First-principles data

Crystal  Symmetry  Functional  Computed monolayer E_g,dir − E_g [eV]  IP of the freestanding monolayer [eV]  ΔE_vac across an isolated layer [eV]  Computed band gap increase from bulk to freestanding monolayer [eV]  net magnetic moment per unit area of a freestanding monolayer [μB per nm²]
I2 Mo2 Te1  Cmcm  optB86b-vdW  0.00  4.36  0.00  0.01  0